thermal ALD of Mo on Mo(110) using MoOF4 and (CH3)2NNH2, doses: 10 Pa for 2 s then 100 Pa for 10 s, with 5 s purges by a mean-field microkinetic model on rev-vdW-DF2 (worse than guessing on published processes) (remark: this model missed its lab check; saturation is unsure, as dense layers rebuild the surface; no growth of Mo; that may be false, as this functional puts deposition too far uphill) => net GPC (Mo, 100 °C) 0.00 atoms/nm²